Calculated properties

According to r²SCAN, the Ga vacancy at the As core of the perfect 60° dislocation in GaAs (F$\bar{4}$3m) (Burgers vector 1/2⟨110⟩, line along ⟨110⟩, glide plane (111), core structure: glide set, with a 5/7 ring and a single period, one defect per 16.0 Å of line) has a lowest-energy site to core center distance (q = +1) of 0.6 Å.